formula & symmetry & system & method & principal ¹³C hyperfine value (smallest in size) [MHz] & principal ¹³C hyperfine value (middle in size) [MHz] & principal ¹³C hyperfine value (largest in size) [MHz] & core-polarization part of the isotropic ¹³C hyperfine coupling [MHz] \\
\hline
3C-SiC & F-43m & vacancy of C next to a vacancy of Si, 3C polytype, charge 0, spin 1, about C3v symmetry, nucleus: C with 4 Si at 1.88 to 1.91 Å, 2.98 Å from the atom with the most spin, mean of 3 alike & HSE06 & 3.87 & 3.93 & 8.06 & -1.30 \\